Computed values

When Pb2Mn2CrO9 (P-1) is calculated with r²SCAN+U, the spin splitting between the valence band edges is 0.37 eV and the width of the fully spin-polarized energy window above the CBM is 0.20 eV.
We ran r2SCAN meta-GGA on Sr$_2$GaGe$_3$ (Cm, #8) and found that its mean atoms-in-molecules (AIM) basin volume for Sr is 20.3 Å^3, its mean atoms-in-molecules (AIM) basin volume for Ga is 25.1 Å^3 and its mean atoms-in-molecules (AIM) basin volume for Ge is 28.6 Å^3.
We ran r²SCAN+rVV10 shifted to the HSE06 gap on TlTaBr$_6$ (C2/c, #15) and found that its refractive index n (λ → ∞) is 2.27, its ion-clamped dielectric constant is 5.16, its refractive index n (λ = 589 nm) is 2.52, its long-wavelength Δn is 0.054, its optical anisotropy Δn (589 nm) is 0.109 and its direct optical absorption onset E$_{onset}$ at 1 μm⁻¹ is 2.71 eV.
We ran r2SCAN meta-GGA on Ca$_2$ScAlO (P4/mmm, #123) and found that its plasma frequency is 1.06 eV, its Fermi velocity v$_F$ (rms) is 2.06 ×10⁵ m/s, its ρλ is 99.5 ×10⁻¹⁶ Ω m², its smallest principal plasma frequency is 0.95 eV, its largest principal plasma frequency is 1.11 eV and its electrical resistivity times electron mean free path (ρ·λ) for transport along the best axis is 94.9 ×10⁻¹⁶ Ω m².
When Cu3MgNi4O12 (Im-3) is calculated with r²SCAN+U, the orbital-resolved DOS at E$_F$ for Cu 3d (eV⁻¹ per Cu atom) is 0.054, the orbital-resolved DOS at E$_F$ for Ni 3d (eV⁻¹ per Ni atom) is 0.21 and the orbital-resolved DOS at E$_F$ for O 2p (eV⁻¹ per O atom) is 0.20.
When TiMo (Pmmn, #59) is calculated with r2SCAN meta-GGA, the color coordinate L* is 81, the CIELAB a* is 0.00, the CIELAB b* is 3 and the C* (CIELAB color) is 3.
When Cm$_2$O$_2$(CN$_2$) (P$\bar{3}$m1, #164) is calculated with r2SCAN meta-GGA, the mean atomic volume is 15.3 Å³ per atom.
We ran r²SCAN+rVV10 on MnTaS$_4$ (P2/m, #10) and found that its shear modulus is 19.6 GPa, its modulus of elasticity is 49.8 GPa, its Poisson ratio (ν) is 0.27, its ρ is 5.04 g/cc, its bulk modulus is 30.7 GPa and its Ranganathan–Ostoja-Starzewski anisotropy index is 6.0.
We ran r2SCAN meta-GGA on Mg$_8$AuSn$_2$ (Immm, #71) and found that its mean atoms-in-molecules (AIM) charge on Mg is 1.39 e, its mean atoms-in-molecules (AIM) charge on Au is -4.59 e and its mean atoms-in-molecules (AIM) charge on Sn is -3.28 e.
We ran r2SCAN meta-GGA on ScCmO$_4$ (P4/mmm, #123) and found that its net magnetisation is 5 μB per formula unit, its magnetization is 0.83 T and its spin polarization P at the Fermi energy is 100 %.
We ran r2SCAN meta-GGA on V5Cr4Rh (P4/mmm) and found that its 3d-projected electron count per V site in the occupied bands is 3.9, its normalized first moment of the occupied V 3d projected density of states about E$_F$ is -1.81 eV, its 3d-projected electron count per Cr site in the occupied bands is 5.2, its normalized first moment of the occupied Cr 3d projected density of states about E$_F$ is -1.73 eV, its 4d-projected electron count per Rh site in the occupied bands is 8.3 and its normalized first moment of the occupied Rh 4d projected density of states about E$_F$ is -3.70 eV.
When ZrZnGa (Pnma, #62) is calculated with r2SCAN meta-GGA, the color coordinate L* is 75, the CIELAB a* is 0.00, the CIELAB b* is 2 and the C* (CIELAB color) is 2.